{"compound": "cubic Ca3B2N4", "space_group": "Pm-3m, No. 221", "system": "spin-paired calculation", "experiment": "Ca3B2N4 (phase not stated): formation enthalpy -1062.1 kJ/mol, or -1.2231 eV/atom (298 K, oxide melt solution calorimetry)", "method": "r²SCAN", "formation energy [eV/atom]": -1.33}
{"compound": "Li8Sr", "space_group": "I4/mmm", "system": "(310) surface", "method": "r²SCAN", "remark": "perhaps lowered by a distortion", "surface energy [J/m2]": 0.41}
{"compound": "orthorhombic Na2Li3Fe5O10", "space_group": "Pna2_1, No. 33", "system": "(120) surface", "method": "r2SCAN+U+rVV10", "remark": "may be polar", "surface energy [J/m2]": 1.45}
{"compound": "tetragonal GdUO4", "space_group": "I4_1/amd, No. 141", "method": "r²SCAN", "formation energy [eV/atom]": -3.70}
{"compound": "MnFeSi", "space_group": "P-62m", "method": "r²SCAN", "density [g/cm³]": 6.36, "energy above competing phases [meV/atom]": 12, "cohesive energy [eV/atom]": 4.53, "states at Fermi level [per eV per atom]": 0.52}
{"compound": "trigonal Y2O2Se", "space_group": "P-3m1, No. 164", "system": "N-on-O substitution", "method": "r2SCAN+rVV10, against HSE06's band edges", "dopant acceptor level above the valence-band top [eV]": 0.48, "defect's deepest level, from the nearer band edge [eV]": 0.48}
{"compound": "LaPt3Be2", "space_group": "Imm2", "method": "r²SCAN", "bulk modulus [GPa]": 132}
{"compound": "trigonal Ga2ZrSe2S2", "space_group": "P3m1, No. 156", "method": "HSE06", "calculated band gap [eV]": 1.33}
{"compound": "Be3ScN3", "space_group": "R-3", "method": "HSE06", "calculated least direct gap [eV]": 3.85}
{"compound": "cubic ScAl", "space_group": "Pm-3m, No. 221", "method": "PBEsol", "net magnetic moment [μB/atom]": 0.03}
{"compound": "trigonal Mn4Ni5Al3", "space_group": "P3m1, No. 156", "system": "(11-20) surface", "method": "r²SCAN", "work function [eV]": 4.62}
{"compound": "cubic Cu3Ta4O12", "space_group": "Im-3, No. 204", "system": "(100) surface", "method": "r²SCAN", "surface energy [J/m2]": 1.18}